Simulation summary

Calculations on AlNi3La3 [Cmcm, no. 63] with r2SCAN yield a magnetic moment of 0.0 μB/atom.